Simulation summary

With PBEsol, we obtain for V3N2 (space group R-3c) a compression modulus of 304 GPa. With PBEsol, we obtain for NiZnGa (space group Amm2) a compression modulus of 118 GPa. Calculations on orthorhombic IrCu₃ (space group Pmm2) with PBEsol yield a compression modulus of 213 GPa. Calculations on Cd2Hg2Se3Te (space group P3m1) with LDA yield a compression modulus of 53 GPa. Calculations on Cs4ZnP2 (space group R-3m) with PBEsol yield a compression modulus of 15 GPa. Calculations on In2CdF4 (space group I4/mmm) with LDA yield a compression modulus of 50 GPa. With PBEsol, we obtain for In4SnGeS2 (space group I-4) a compression modulus of 46 GPa. Calculations on monoclinic La₃Tl₃SeS₂Te₃ (space group Cm) with PBEsol yield a compression modulus of 34 GPa.